First-principles data

DFT-PBEsol run on FeB-type HfSi, (010) slab, thickness t = 3.8 Å finished: density of states within about 0.2 eV of the Fermi energy = 0.648 states/eV per atom